Calculated properties

1. monoclinic Na2FeOsO6 in P21/c, #14: r²SCAN+U shear modulus 77 GPa, Young's modulus 193 GPa
2. trigonal Sc2VN3 in P-3m1, #164: DFT-r2SCAN formation energy -1.9 eV per atom
3. rhombohedral Bi3RhZrIr3O14 in R-3m, #166: DFT-r2SCAN bulk modulus 213 GPa
4. orthorhombic KGeH3 in Pnma, #62: r²SCANh calculated least direct gap 3.45 eV, density 2.30 g/cm³, energy above competing phases -32 meV/atom
5. orthorhombic LuFeC2 in Amm2, #38: DFT-PBEsol calculated band gap 0.0 eV
6. monoclinic Be2GeON2 in P21, #4: DFT-r2SCAN net magnetic moment 0.0 μB per atom
7. orthorhombic Mn2FeGeO6 in Pna21, #33: r²SCAN+U formation energy -1.8 eV per atom
8. orthorhombic Cs2Pt4Zn3 in Ibam, #72: DFT-r2SCAN volume 24 Å³ per atom
9. tetragonal Ta3Mo3C in P4/nmm, #129: DFT-r2SCAN density 13.13 g/cm³, energy above competing phases 124 meV/atom, cohesive energy 7.17 eV/atom, states at Fermi level 0.40 per eV per atom
10. orthorhombic AlO(OH) in Pmn21, #31: DFT-HSE06 calculated band gap 7.9 eV
11. Al2TiO5 in C2/c: DFT-r2SCAN volume 9 Å³ per atom
12. cubic MoSi (110) surface in P213, #198: DFT-r2SCAN work function 4.8 eV